Simulation summary

r²SCAN+rVV10 run on amorphous C38H31Si31 at 2.325 g/cm³ (remark: a learned potential made the glass) finished: vibrational specific heat (harmonic, T = 100 K) = 0.182 kJ/(kg K), vibrational specific heat (harmonic, T = 150 K) = 0.360 kJ/(kg K), vibrational specific heat (harmonic, T = 200 K) = 0.539 kJ/(kg K), vibrational specific heat (harmonic, T = 250 K) = 0.706 kJ/(kg K), vibrational specific heat (harmonic, T = 300 K) = 0.853 kJ/(kg K), vibrational specific heat (harmonic, T = 400 K) = 1.08 kJ/(kg K)